Relaxed structures from a DFT study of these cases:
- an O vacancy with added N near the interface of amorphous HfO2 on amorphous InGaZn4O7
- an O vacancy near the interface of amorphous HfO2 on amorphous InGaZn4O7

They can include metastable forms and reference structures, such as a clean host or a free molecule. Learned potentials proposed many of the starting structures, and made any amorphous part.

A periodic cell (Ga11Hf40In11NO156Zn44, charge +5), relaxed in r2SCAN:
263
Lattice="11 0 0 0 11 0 0 0 26.5684" pbc="T T T"
O 4.452 8.613 0.084
O 2.978 6.501 0.633
O 10.949 7.178 0.616
In 1.501 2.643 0.776
O 6.792 9.013 0.921
O 9.718 9.556 0.934
Zn 0.128 10.883 1.022
Zn 7.312 7.146 1.136
O 1.899 10.037 1.168
O 6.151 5.588 1.291
Zn 2.875 8.414 1.352
O 5.199 0.022 1.505
Zn 5.851 1.861 1.485
O 1.362 4.556 1.496
In 7.977 10.572 1.613
Zn 3.316 0.118 2.021
O 10.833 1.659 1.952
Zn 4.38 5.955 1.961
Zn 10.125 7.973 2.233
O 7.744 1.512 2.28
O 2.603 1.903 2.401
Zn 5.529 9.204 2.482
O 5.308 3.34 2.583
O 8.86 4.176 2.624
Ga 9.263 2.413 2.718
Zn 6.89 4.394 2.672
O 8.376 7.286 2.81
O 4.258 7.826 2.802
Zn 1.413 5.177 3.291
Zn 0.938 1.857 3.626
O 3.392 5.464 3.644
O 7.017 9.996 3.59
O 0.042 6.487 3.682
In 3.664 3.225 3.758
O 3.932 10.553 3.887
O 10.213 9.163 3.965
In 8.998 5.708 4.11
Zn 5.708 0.228 4.37
Ga 3.624 7.156 4.448
Zn 8.142 8.677 4.432
O 9.88 1.885 4.462
O 1.659 3.495 4.484
O 2.131 8.341 4.509
O 7.047 4.872 4.608
Zn 10.034 10.959 4.675
Ga 0.358 7.918 4.799
O 1.214 0.317 4.97
O 4.969 2.033 5.012
Ga 2.665 10.051 5.051
Zn 6.294 3.352 5.426
O 8.153 7.21 5.696
O 9.916 4.92 5.879
O 4.844 7.269 5.854
Zn 9.407 3.029 6.047
Zn 0.914 4.604 5.995
Zn 6.497 6.12 6.062
O 8.779 10.451 6.086
O 2.128 6.027 6.411
O 5.887 10.797 6.395
Ga 1.099 1.351 6.515
O 10.957 7.888 6.585
Zn 4.6 1.291 6.753
O 7.628 2.414 6.75
O 5.29 4.497 6.84
Zn 5.227 8.964 6.804
O 3.212 9.541 6.774
Ga 7.546 0.503 6.935
O 0.262 2.894 6.957
Zn 3.862 5.706 7.145
Zn 9.997 9.487 7.246
O 2.759 1.164 7.312
In 9.325 6.508 7.327
O 0.16 0.098 7.567
Zn 1.732 7.502 7.637
O 7.485 5.546 8.067
Ga 2.446 10.436 8.246
In 6.47 3.657 8.413
O 5.09 2.022 8.539
O 6.192 8.336 8.491
O 10.562 5.532 8.729
O 9.272 8.358 8.717
O 7.55 0.271 8.759
Zn 0.356 3.761 8.754
O 3.453 6.867 8.822
O 1.458 8.982 8.893
Zn 3.19 2.35 9.07
Ga 10.928 0.85 9.228
O 2.233 3.965 9.165
Zn 4.442 8.382 9.523
O 3.979 10.28 9.541
O 1.743 0.862 9.618
Zn 5.598 0.553 9.681
O 10.2 2.432 9.738
In 6.575 6.481 9.705
In 7.638 9.368 9.78
O 5.224 4.853 10.098
In 10.822 8.823 10.218
In 3.14 5.425 10.317
O 9.955 10.757 10.304
Zn 8.235 1.36 10.37
O 7.223 3.052 10.444
Ga 10.167 5.811 10.464
O 8.316 6.036 10.921
O 5.793 8.083 11.033
In 2.792 0.003 11.133
O 3.951 1.888 11.139
O 0.406 7.015 11.104
O 6.779 10.953 11.123
Zn 5.457 3.278 11.361
O 8.835 8.779 11.483
Zn 8.341 4.148 11.614
Zn 10.658 2.478 11.684
O 10.367 4.405 11.66
O 1.344 9.648 11.83
O 2.207 4.568 12.12
O 3.621 6.78 12.065
Zn 1.924 7.805 12.138
Zn 9.336 10.49 12.217
Zn 2.616 2.713 12.258
O 9.047 1.432 12.38
Zn 8.411 7.26 12.548
Ga 5.139 7.623 12.704
O 1.01 1.647 12.798
Zn 6.729 10.891 12.996
Zn 0.512 5.335 13.054
O 5.166 3.994 13.213
N 3.592 10.582 13.2
Zn 3.536 5.152 13.413
O 6.669 6.921 13.461
Zn 0.784 10.786 13.498
O 8.289 4.028 13.561
O 4.734 10.85 13.643
O 9.692 6.512 13.849
O 6.678 1.663 13.942
O 1.473 7.075 13.863
O 10.164 9.825 13.901
Ga 8.455 2.232 14.01
Zn 6.621 4.989 13.994
O 2.829 10.074 14.015
O 3.091 2.46 14.219
O 7.27 9.604 14.314
Zn 10.78 8.006 14.405
O 4.508 8.084 14.495
O 0.066 4.045 14.578
Hf 5.006 2.403 14.817
Hf 1.206 2.4 14.97
O 9.635 1.501 15.267
Hf 9.428 5.087 15.32
O 3.11 5.449 15.251
O 1.228 0.431 15.387
Hf 2.679 7.399 15.536
Hf 6.771 7.801 15.49
Hf 8.88 10.305 15.493
O 7.437 5.825 15.605
Zn 4.52 10.035 15.597
O 5.16 3.88 16.088
O 0.829 8.111 16.136
O 8.617 8.301 16.121
O 4.842 0.927 16.194
O 8.248 3.648 16.196
O 7.632 0.549 16.501
O 1.924 3.164 16.688
O 3.145 9.156 16.735
O 5.915 9.273 16.811
O 10.298 9.968 16.841
O 9.965 6.002 16.992
O 5.704 6.77 16.989
Hf 3.371 4.63 17.122
Hf 1.364 10.278 17.072
Hf 8.803 2.072 17.362
Hf 6.72 4.795 17.408
O 3.095 6.644 17.51
Hf 10.295 7.923 17.58
Hf 5.984 0.3 17.77
O 2.02 0.768 18.127
O 10.301 3.537 18.091
Hf 4.653 8.056 18.079
O 10.315 1.034 18.329
O 7.307 3.005 18.384
O 4.886 4.503 18.494
Hf 0.951 2.373 18.573
O 7.81 5.906 18.713
O 0.705 9.157 18.714
O 8.93 8.678 18.938
O 4.838 10.011 18.9
O 7.666 0.51 18.956
O 2.33 4.068 19.069
O 5.192 1.617 19.212
Hf 9.628 5.128 19.241
O 0.238 6.597 19.198
Hf 9.415 10.652 19.658
O 5.654 7.521 19.759
Hf 4.247 3.373 20.12
Hf 7.729 7.734 20.301
Hf 7.282 2.115 20.423
O 8.722 3.685 20.44
Hf 1.686 5.606 20.392
O 0.672 2.081 20.525
Hf 4.434 0.084 20.557
O 2.759 7.452 20.597
Hf 1.249 8.891 20.587
O 2.501 10.418 20.685
O 9.055 1.191 20.893
O 10.927 4.683 20.881
O 8.99 6.435 20.99
O 3.395 1.79 21.127
O 5.939 3.552 21.102
O 10.925 10.396 21.061
O 8.368 9.58 21.238
O 3.429 4.824 21.341
O 6.229 0.592 21.413
Hf 10.069 2.801 21.671
Hf 4.731 7.439 21.68
O 4.793 9.507 21.82
Hf 1.645 0.868 21.93
O 0.052 7.909 22.048
O 6.764 8.022 22.142
O 1.399 5.836 22.473
O 5.747 5.932 22.561
O 7.828 2.591 22.654
Hf 10.108 5.989 22.654
Hf 6.669 10.074 22.684
O 1.555 3.032 22.814
Hf 10.017 9.895 22.931
O 10.843 1.122 23.003
Hf 6.532 4.144 23.035
O 1.509 9.681 23.032
O 10.252 4 23.329
Hf 2.807 4.426 23.315
O 3.628 7.465 23.372
O 8.233 5.518 23.494
Hf 1.585 7.649 23.546
O 8.355 10.895 23.549
O 4.627 3.474 23.613
O 8.969 8.219 23.735
O 2.531 0.88 23.777
Hf 7.138 7.151 24.119
O 5.775 0.639 24.202
Hf 0.455 2.47 24.548
O 6.147 8.96 24.47
O 10.961 6.739 24.578
Hf 7.763 1.501 24.658
O 2.447 5.763 24.831
Hf 4.145 1.848 24.854
O 10.774 9.772 24.862
O 7.198 3.578 25.007
Zn 9.127 4.138 25.055
Hf 1.896 10.426 25.106
O 9.536 2.101 25.188
O 5.641 6.095 25.18
O 2.421 3.067 25.321
O 2.146 8.405 25.34
Hf 3.966 7.154 25.452
Hf 9.86 8.168 25.73
O 3.73 0.054 25.816
O 0.014 4.12 25.835
O 8.178 7.104 25.928
O 0.905 1 26.041
Hf 5.62 10.194 26.075
O 7.338 0.379 26.287
Zn 5.922 4.409 26.292
O 5.083 2.634 26.404
Hf 1.103 5.735 26.443

A periodic cell (Ga11Hf40In11NO156Zn44, charge +4, net moment 1 μB), relaxed in r2SCAN:
263
Lattice="11 0 0 0 11 0 0 0 26.5684" pbc="T T T"
O 4.433 8.605 0.112
O 2.965 6.497 0.644
O 10.939 7.163 0.594
In 1.534 2.583 0.8
O 6.785 9.003 0.923
O 9.722 9.545 0.897
Zn 0.166 10.841 1.032
Zn 7.317 7.137 1.133
O 6.157 5.575 1.297
Zn 2.871 8.394 1.403
O 1.881 9.998 1.383
O 5.191 0.011 1.513
Zn 5.864 1.843 1.49
O 1.35 4.515 1.491
In 7.986 10.555 1.602
O 10.861 1.635 1.957
Zn 4.393 5.965 1.968
Zn 3.327 0.09 2.097
Zn 10.134 7.967 2.216
O 7.773 1.498 2.266
O 2.628 1.888 2.439
Zn 5.539 9.189 2.503
O 5.334 3.315 2.598
O 8.877 4.162 2.629
Ga 9.289 2.4 2.716
Zn 6.906 4.381 2.677
O 8.388 7.28 2.801
O 4.275 7.807 2.838
Zn 1.421 5.16 3.28
O 3.403 5.448 3.637
O 7.034 9.993 3.587
Zn 0.955 1.844 3.651
O 0.06 6.487 3.661
In 3.688 3.223 3.776
O 10.221 9.163 3.946
O 3.969 10.535 3.94
In 9.012 5.708 4.108
Zn 5.739 0.221 4.399
Zn 8.163 8.687 4.449
O 9.902 1.876 4.464
O 1.674 3.498 4.48
Ga 3.622 7.123 4.488
O 2.146 8.335 4.522
O 7.064 4.863 4.612
Zn 10.054 10.95 4.69
Ga 0.367 7.92 4.781
O 1.231 0.302 5
O 4.988 2.028 5.03
Ga 2.682 10.036 5.082
Zn 6.324 3.34 5.439
O 8.174 7.2 5.688
O 9.944 4.923 5.87
O 4.871 7.254 5.867
Zn 0.948 4.617 5.992
Zn 9.443 3.03 6.056
Zn 6.517 6.107 6.076
O 8.781 10.415 6.078
O 2.18 6.048 6.366
O 5.906 10.792 6.411
Ga 1.11 1.339 6.549
O 10.971 7.889 6.568
Zn 4.615 1.292 6.772
O 7.662 2.4 6.75
O 5.302 4.474 6.846
Zn 5.252 8.951 6.815
O 3.232 9.508 6.8
Ga 7.573 0.489 6.947
O 0.307 2.915 6.945
Zn 3.88 5.686 7.182
O 2.772 1.134 7.335
In 9.348 6.511 7.327
Zn 10.03 9.492 7.269
O 0.09 0.156 7.58
Zn 1.774 7.537 7.597
O 7.498 5.542 8.048
Ga 2.501 10.425 8.291
In 6.486 3.648 8.423
O 6.221 8.33 8.49
O 5.105 2.014 8.552
O 10.576 5.518 8.72
O 9.288 8.354 8.72
O 7.552 0.264 8.769
Zn 0.406 3.764 8.754
O 3.459 6.877 8.818
O 1.427 9.004 8.846
Zn 3.204 2.333 9.121
O 2.296 3.986 9.109
Ga 10.958 0.852 9.272
Zn 4.476 8.371 9.534
O 4.004 10.263 9.558
Zn 5.616 0.537 9.686
O 1.779 0.821 9.656
In 6.604 6.476 9.702
O 10.284 2.46 9.761
In 7.659 9.367 9.803
O 5.242 4.858 10.087
In 10.834 8.835 10.232
In 3.15 5.438 10.323
O 9.923 10.777 10.304
Zn 8.23 1.33 10.419
O 7.244 3.046 10.443
Ga 10.196 5.809 10.459
O 8.342 6.037 10.905
O 5.822 8.072 11.026
O 3.956 1.904 11.139
O 0.445 7.005 11.076
O 6.78 10.942 11.143
In 2.844 10.977 11.202
Zn 5.47 3.28 11.355
O 8.872 8.786 11.492
Zn 8.361 4.152 11.612
Zn 10.68 2.485 11.711
O 10.38 4.417 11.676
O 1.291 9.647 11.78
O 2.218 4.563 12.096
O 3.619 6.802 12.062
Zn 1.931 7.843 12.15
Zn 2.614 2.701 12.275
Zn 9.373 10.501 12.25
O 9.058 1.449 12.379
Zn 8.407 7.27 12.537
Ga 5.135 7.652 12.704
O 1.014 1.635 12.834
Zn 6.593 10.869 13.027
Zn 0.531 5.35 13.054
N 3.664 10.259 13.09
O 5.158 3.993 13.192
Zn 3.537 5.154 13.404
O 6.679 6.92 13.424
O 8.278 4.035 13.557
Zn 0.924 10.724 13.56
O 4.675 10.899 13.693
O 9.677 6.535 13.848
O 6.668 1.669 13.943
O 1.447 7.065 13.851
O 10.211 9.859 13.923
Ga 8.439 2.235 13.996
Zn 6.601 4.997 13.974
O 2.79 9.846 13.991
O 3.055 2.537 14.237
O 7.307 9.586 14.285
Zn 10.774 8.021 14.396
O 4.586 7.993 14.543
O 0.047 4.069 14.575
Hf 4.974 2.384 14.794
Hf 1.165 2.409 14.963
O 3.084 5.486 15.226
O 9.627 1.538 15.27
Hf 9.406 5.109 15.302
O 1.222 0.464 15.44
Hf 2.686 7.454 15.486
Hf 6.732 7.819 15.459
Hf 8.873 10.301 15.475
O 7.41 5.84 15.583
Zn 4.398 10.14 15.567
O 5.138 3.901 16.045
O 0.819 8.142 16.135
O 8.598 8.318 16.128
O 4.816 0.997 16.25
O 8.233 3.675 16.2
O 7.626 0.553 16.484
O 1.894 3.189 16.692
O 3.124 9.188 16.759
O 5.856 9.317 16.759
O 10.27 9.99 16.864
O 9.937 6.016 16.986
O 5.738 6.797 17.019
Hf 3.355 4.649 17.072
Hf 1.342 10.298 17.093
Hf 8.795 2.083 17.338
Hf 6.704 4.808 17.381
O 3.106 6.673 17.466
Hf 10.268 7.941 17.558
Hf 5.982 0.295 17.747
Hf 4.643 8.083 18.049
O 10.284 3.553 18.086
O 2.007 0.786 18.157
O 10.307 1.06 18.333
O 7.29 3.001 18.366
O 4.867 4.508 18.459
Hf 0.944 2.401 18.563
O 7.788 5.903 18.714
O 0.651 9.183 18.743
O 7.661 0.5 18.946
O 8.899 8.679 18.934
O 4.849 10.019 18.911
O 2.313 4.092 19.066
O 5.203 1.626 19.222
Hf 9.606 5.138 19.223
O 0.222 6.597 19.181
Hf 9.416 10.65 19.627
O 5.627 7.53 19.758
Hf 4.244 3.394 20.086
Hf 7.702 7.739 20.29
Hf 7.26 2.109 20.395
O 8.692 3.688 20.426
Hf 1.659 5.626 20.366
Hf 4.425 0.102 20.548
O 0.65 2.13 20.531
O 2.732 7.469 20.586
Hf 1.244 8.921 20.606
O 2.486 10.457 20.657
O 9.033 1.183 20.884
O 10.897 4.703 20.882
O 8.963 6.442 20.986
O 3.376 1.824 21.09
O 5.925 3.554 21.096
O 10.909 10.425 21.063
O 8.364 9.578 21.242
O 3.44 4.869 21.313
O 6.214 0.596 21.422
Hf 10.021 2.802 21.663
Hf 4.709 7.442 21.668
O 4.759 9.512 21.821
Hf 1.635 0.91 21.894
O 0.019 7.928 22.048
O 6.735 8.033 22.138
O 1.382 5.854 22.453
O 5.742 5.936 22.568
Hf 10.096 5.983 22.63
O 7.827 2.596 22.651
Hf 6.631 10.077 22.694
O 1.6 3.064 22.861
Hf 9.963 9.899 22.895
O 10.855 1.141 23.007
Hf 6.523 4.14 23.023
O 1.556 9.664 22.975
O 10.246 3.994 23.317
Hf 2.834 4.484 23.271
O 3.599 7.41 23.361
O 8.222 5.514 23.489
Hf 1.554 7.653 23.541
O 8.325 10.903 23.548
O 4.617 3.481 23.626
O 2.573 0.881 23.717
O 8.922 8.231 23.734
Hf 7.109 7.146 24.109
O 5.753 0.632 24.21
O 6.102 8.949 24.477
Hf 0.443 2.49 24.562
O 10.94 6.736 24.557
Hf 7.743 1.503 24.668
O 2.428 5.743 24.843
O 10.786 9.729 24.793
Hf 4.128 1.853 24.865
O 7.183 3.58 25
Zn 9.105 4.151 25.034
Hf 1.886 10.438 24.997
O 9.519 2.099 25.184
O 5.615 6.099 25.191
O 2.156 8.434 25.318
O 2.399 3.009 25.405
Hf 3.939 7.16 25.461
Hf 9.845 8.159 25.707
O 3.689 0.043 25.813
O 10.976 4.129 25.822
O 8.165 7.089 25.917
O 0.888 0.946 26.015
Hf 5.588 10.188 26.09
O 7.319 0.368 26.287
Zn 5.911 4.409 26.292
O 5.096 2.621 26.409
Hf 1.089 5.703 26.454

A periodic cell (Ga11Hf40In11NO156Zn44, charge +5), relaxed in HSE06:
263
Lattice="11 0 0 0 11 0 0 0 26.5684" pbc="T T T"
O 4.452 8.618 0.059
O 2.976 6.509 0.607
O 10.953 7.18 0.608
In 1.489 2.653 0.767
O 6.787 9.01 0.913
O 9.714 9.559 0.942
Zn 0.124 10.893 1.012
Zn 7.314 7.139 1.127
O 1.898 10.052 1.14
O 6.139 5.585 1.289
Zn 2.869 8.424 1.31
O 5.191 0.021 1.485
Zn 5.864 1.854 1.463
O 1.373 4.562 1.469
In 7.967 10.561 1.597
O 10.84 1.669 1.948
Zn 4.372 5.984 1.948
Zn 3.31 0.136 2.008
Zn 10.128 7.964 2.233
O 7.765 1.491 2.259
O 2.599 1.921 2.381
Zn 5.521 9.22 2.469
O 5.323 3.31 2.592
O 8.856 4.163 2.633
Ga 9.266 2.405 2.71
Zn 6.881 4.398 2.674
O 8.385 7.262 2.808
O 4.239 7.847 2.788
Zn 1.425 5.179 3.266
Zn 0.943 1.866 3.625
O 3.402 5.475 3.637
O 7.013 9.988 3.584
In 3.67 3.223 3.736
O 0.047 6.478 3.69
O 3.921 10.56 3.878
O 10.217 9.153 3.974
In 9.003 5.691 4.107
Zn 5.696 0.22 4.382
O 9.884 1.882 4.449
Ga 3.627 7.17 4.432
Zn 8.146 8.652 4.402
O 1.675 3.506 4.461
O 2.13 8.339 4.539
O 7.052 4.865 4.603
Zn 10.034 10.955 4.684
Ga 0.356 7.905 4.807
O 1.223 0.328 4.978
O 4.951 2.051 5.02
Ga 2.665 10.056 5.049
Zn 6.29 3.356 5.447
O 8.152 7.197 5.698
O 4.84 7.28 5.839
O 9.911 4.914 5.874
Zn 9.414 3.019 6.041
Zn 0.915 4.588 5.982
Zn 6.488 6.124 6.03
O 8.794 10.473 6.105
O 2.12 6.001 6.442
O 5.899 10.81 6.396
Ga 1.106 1.342 6.531
O 10.941 7.868 6.586
Zn 4.598 1.297 6.758
O 7.632 2.416 6.758
Zn 5.231 8.97 6.816
O 3.238 9.581 6.766
Ga 7.551 0.512 6.943
O 5.316 4.526 6.859
O 0.271 2.887 6.957
Zn 3.868 5.724 7.152
Zn 9.997 9.477 7.248
O 2.759 1.167 7.329
In 9.316 6.489 7.324
O 0.176 0.089 7.578
Zn 1.695 7.457 7.664
O 7.507 5.534 8.113
Ga 2.449 10.425 8.246
In 6.473 3.666 8.425
O 5.102 2.032 8.545
O 6.197 8.333 8.512
O 10.558 5.532 8.732
O 9.275 8.354 8.721
O 7.555 0.261 8.762
Zn 0.362 3.761 8.76
O 3.451 6.853 8.848
O 1.455 8.973 8.882
Zn 3.192 2.338 9.078
Ga 10.942 0.837 9.236
O 2.238 3.953 9.203
Zn 4.451 8.367 9.543
O 3.98 10.266 9.544
O 1.752 0.841 9.624
Zn 5.605 0.538 9.666
O 10.22 2.415 9.742
In 6.586 6.475 9.722
In 7.652 9.365 9.775
O 5.234 4.853 10.112
In 10.825 8.821 10.205
In 3.16 5.409 10.329
O 9.976 10.744 10.309
Zn 8.228 1.353 10.379
O 7.224 3.049 10.449
Ga 10.162 5.815 10.464
O 8.319 6.033 10.932
O 5.792 8.048 11.045
O 0.387 7.029 11.098
O 6.786 10.937 11.116
In 2.804 10.987 11.125
O 3.946 1.87 11.153
Zn 5.458 3.269 11.368
O 8.829 8.775 11.471
Zn 8.348 4.148 11.616
Zn 10.651 2.473 11.69
O 10.37 4.406 11.652
O 1.365 9.652 11.831
O 2.213 4.566 12.125
O 3.617 6.775 12.069
Zn 1.91 7.793 12.142
Zn 9.352 10.47 12.216
Zn 2.615 2.709 12.263
O 9.039 1.42 12.382
Zn 8.411 7.261 12.55
Ga 5.135 7.604 12.714
O 1.007 1.662 12.816
Zn 6.729 10.9 12.994
Zn 0.505 5.321 13.064
O 5.172 3.996 13.224
N 3.6 10.575 13.2
Zn 3.532 5.148 13.424
O 6.669 6.928 13.476
Zn 0.79 10.797 13.506
O 8.289 4.02 13.567
O 4.738 10.803 13.628
O 6.667 1.666 13.94
O 9.69 6.507 13.858
O 1.47 7.076 13.871
O 10.174 9.83 13.908
Ga 8.444 2.226 14.002
Zn 6.632 4.995 14.002
O 2.83 10.107 14.011
O 3.101 2.464 14.227
O 7.295 9.615 14.318
Zn 10.775 8.002 14.417
O 4.499 8.078 14.492
O 0.062 4.042 14.593
Hf 5.01 2.416 14.828
Hf 1.22 2.409 14.975
O 9.597 1.498 15.272
Hf 9.424 5.089 15.332
O 3.102 5.451 15.261
O 1.213 0.453 15.401
Hf 2.679 7.4 15.539
Hf 6.787 7.811 15.497
Hf 8.888 10.315 15.503
O 7.442 5.832 15.616
Zn 4.524 10.034 15.599
O 5.157 3.89 16.099
O 0.833 8.118 16.141
O 8.63 8.309 16.125
O 4.849 0.927 16.188
O 8.237 3.662 16.21
O 7.631 0.544 16.522
O 1.927 3.168 16.698
O 3.148 9.157 16.729
O 5.919 9.279 16.811
O 10.305 9.97 16.856
O 9.969 6.011 16.996
O 5.72 6.781 16.994
Hf 3.369 4.636 17.13
Hf 1.362 10.278 17.071
Hf 8.793 2.082 17.365
Hf 6.716 4.803 17.416
O 3.11 6.653 17.507
Hf 10.304 7.926 17.588
Hf 5.981 0.308 17.775
O 1.999 0.769 18.128
O 10.297 3.54 18.084
Hf 4.662 8.065 18.073
O 10.294 1.045 18.338
O 7.294 3.004 18.385
O 4.88 4.508 18.499
Hf 0.939 2.375 18.572
O 7.813 5.91 18.721
O 0.73 9.142 18.71
O 8.94 8.68 18.948
O 4.834 10.016 18.895
O 7.652 0.514 18.971
O 2.329 4.07 19.069
O 5.181 1.618 19.215
Hf 9.627 5.129 19.244
O 0.238 6.588 19.202
Hf 9.399 10.661 19.665
O 5.657 7.533 19.76
Hf 4.241 3.373 20.121
Hf 7.733 7.733 20.299
Hf 7.276 2.119 20.429
O 8.725 3.678 20.432
Hf 1.682 5.604 20.4
O 0.664 2.08 20.522
Hf 4.432 0.087 20.557
O 2.749 7.447 20.615
Hf 1.248 8.897 20.591
O 2.502 10.419 20.7
O 9.046 1.192 20.902
O 10.921 4.681 20.881
O 8.993 6.433 20.987
O 3.391 1.788 21.124
O 5.933 3.555 21.099
O 10.916 10.389 21.055
O 8.359 9.582 21.237
O 3.41 4.806 21.345
O 6.22 0.595 21.413
Hf 10.065 2.798 21.667
Hf 4.735 7.45 21.68
O 4.804 9.51 21.813
Hf 1.641 0.877 21.929
O 0.056 7.901 22.045
O 6.769 8.02 22.139
O 1.39 5.827 22.476
O 7.817 2.597 22.648
O 5.74 5.939 22.559
Hf 10.11 5.985 22.645
Hf 6.676 10.073 22.674
O 1.537 3.02 22.804
Hf 10.023 9.901 22.936
O 10.839 1.118 23
Hf 6.524 4.151 23.028
O 1.485 9.681 23.033
O 10.245 4 23.321
Hf 2.793 4.409 23.318
O 3.626 7.483 23.364
O 8.231 5.526 23.486
Hf 1.584 7.645 23.538
O 8.354 10.897 23.546
O 4.62 3.477 23.606
O 8.974 8.232 23.741
O 2.526 0.876 23.774
Hf 7.146 7.158 24.118
O 5.776 0.646 24.201
Hf 0.445 2.471 24.541
O 6.155 8.966 24.456
Hf 7.756 1.503 24.646
O 10.963 6.745 24.573
Hf 4.141 1.849 24.846
O 2.449 5.774 24.812
O 10.774 9.782 24.872
O 7.191 3.58 24.993
Zn 9.121 4.137 25.043
Hf 1.893 10.429 25.105
O 9.527 2.111 25.18
O 5.645 6.109 25.174
O 2.418 3.08 25.293
O 2.144 8.408 25.326
Hf 3.967 7.161 25.431
Hf 9.865 8.173 25.728
O 3.732 0.056 25.797
O 0.018 4.121 25.825
O 8.187 7.107 25.923
O 0.911 1.02 26.034
Hf 5.621 10.198 26.063
O 7.335 0.381 26.277
Zn 5.913 4.414 26.278
O 5.076 2.638 26.392
Hf 1.104 5.74 26.421
